1. InAlAsBi (P3m1), Ga substituting for Al, 1 in 9: B3LYP computed largest spacing between adjacent energy levels near the Fermi level 0.734 eV, computed ε(lowest unoccupied) − ε(highest occupied) 0.734 eV
2. CrB-type vanadium monoboride (Cmcm, orthorhombic), (0 0 1)-oriented surface, 5.9 Å film: PW91 DOS within ~0.2 eV of EF 0.506 states/eV per atom
3. Ga4Te2SeS (Cm, monoclinic): r2SCAN+D4 effective mass of electrons 0.22 m0
4. Ga2Al5As5Sb2 (R3m, rhombohedral), neutral antimony-on-aluminum antisite defect (site 3 of 5), 42-atom cell: PBEsol mean outward relaxation of the nearest neighbours around the defect 0.272 Å, maximum change in position of a host atom 0.308 Å
5. Hf3CN2 (P6322), (10-10) surface, 4.7 Å film: PBEsol DOS within ~0.2 eV of EF 0.699 states/eV per atom
6. Cd2Mg3Hg5S8TeSe (Pm): PBEsol alloy formation enthalpy from the Pm parent compounds Cd2Hg8S8TeSe and Cd2Mg8S8TeSe 13.34 meV per atom
7. Bi6Sb2SeSTe10 (P1, triclinic): PBE+D3(BJ) alloy formation enthalpy from the Cm parent compounds Bi3SbSeTe5 and Bi3SbSTe5 0.065 meV per atom
8. LaH2F (P6/mmm, hexagonal): PBEsol a 4.143 Å, lattice constant c 4.614 Å, density 3.872 g/cm3, mean nearest-neighbour (NN) spacing 2.350 Å, avg. distance from La to its 8 NNs 2.371 Å
9. 3R-molybdenum diselenide, 2D sheet, 3 layers: PBE+D3(BJ) cleavage energy Ecl 0.58 J/m^2
10. titanium tantalum silicide TiTaSi2 (R-3m, rhombohedral), (11-20)-oriented surface, 5.4 Å film: rev-vdW-DF2 DOS within ~0.2 eV of EF 0.958 states/eV per atom
11. Sn2SSe (R-3m, rhombohedral), (11-20)-oriented surface, 8.3 Å film: r2SCAN (remark: doubtful: it includes the strain energy of another functional's geometry) surface energy γ 0.12 J/m^2
12. tantalum phosphide (P-6m2, hexagonal), (11-20)-oriented surface, 11.5 Å film: r2SCAN E_vac − EF 4.10 eV
13. sodium bismuth oxide NaBiO2 (C2/c, monoclinic), (0 0 1)-oriented surface, 9.6 Å film: PBE+D3 computed smallest direct gap 1.957 eV
14. Sc-Ag compound ScAg2 (I4/mmm, tetragonal), (0 0 1)-oriented surface, 17.9 Å film: LDA (remark: doubtful: it includes the strain energy of another functional's geometry) surface energy γ 1.81 J/m^2
15. Ti3CN2 (P-1), F substituting for N (site 3 of 3), 1 in 12: LDA (remark: doubtful: it includes the strain energy of another functional's geometry) substitution energy E_sub -0.33 eV
16. hafnium zirconium oxide HfZr3O8 (Immm, orthorhombic), (0 0 1)-oriented surface, 10.4 Å film: r2SCAN ionization energy 7.11 eV